Computed values

Compound; Space group; Method; Remark; Theoretical minimum direct band gap [eV]
NbNaN2; R32; HSE; -; 2.54
M'-type TaDyO4; -; HSE; 4f levels left out; 6.12